Simulation summary

1. SrMg2Zr3N6 [C2/m, No. 12]: PET-OMAD-S (machine-learned potential) energy of formation -1.44 eV/atom